{"compound": "wurtzite AlN with 16.7% Lu on the cation sublattice", "system": "(0001) epitaxial film, +3% biaxial strain, alloy modeled by one Al₄₀Lu₈N₄₈ SQS, polarization reversal of 48 formula units along the lowest path found without constraints", "method": "HSE06 on r2SCAN+rVV10 geometries", "theoretical band gap (at the transition state) [eV]": 4.05}
{"compound": "α-cristobalite SiO2(101) with 4.9 single silanols per nm²", "system": "C atom (in C3H7Cl2Si; bonded to 2 H and 2 C) of the adsorbed product of the step O-H* + Si(nPr)Cl3 → O-Si(nPr)Cl2* + HCl, coverage 0.61 per nm²", "method": "r2SCAN ΔSCF on r2SCAN+rVV10 geometries", "remark": "not checked against measurements; the product may have lower forms", "core-level C 1s binding-energy shift (relative to C bonded to 2 H and 2 C in gaseous Si(nPr)Cl3) [eV]": -0.60, "initial-state part of the C 1s shift (relative to C bonded to 2 H and 2 C in gaseous Si(nPr)Cl3) [eV]": 0.10, "final-state (screening) part of the C 1s shift (relative to C bonded to 2 H and 2 C in gaseous Si(nPr)Cl3) [eV]": -0.70}
{"compound": "pair of neutral C and Cd atoms in vacuum", "system": "lowest-lying state found, taken as positive with the positive pole at Cd", "method": "scalar-relativistic r2SCAN", "dipole moment (1 Å apart) [D]": -0.70, "dipole moment (1.1 Å apart) [D]": -0.07, "dipole moment (1.2 Å apart) [D]": 0.55, "dipole moment (1.3 Å apart) [D]": 1.13, "dipole moment (1.4 Å apart) [D]": 1.63, "dipole moment (1.5 Å apart) [D]": 2.03}
{"compound": "wurtzite AlN with La on 8.33% of the cation sites", "system": "(0001) film at +2% biaxial strain, one quasi-random Al44La4N48 cell, single domain", "method": "r²SCAN", "remark": "not checked against measurements", "elastic constant C11 [GPa]": 306, "elastic constant C12 [GPa]": 108, "elastic constant C13 [GPa]": 102, "elastic constant C33 [GPa]": 293, "elastic constant C44 [GPa]": 105}